First-principles data

- monoclinic ZrO2, Al_Zr-Si_Zr associate, charge 0, spin 1/2, about C1 symmetry, nucleus: Zr with 7 O at 2.07 to 2.22 Å, 2.22 Å from the atom with the most spin: DD-PBE0 on HSE06 geometries (remark: a lower, rearranged state exists; the isotropic part lacks core polarization) b(⁹¹Zr) (axial hf coupling, A∥ = a + 2b) 0.66 MHz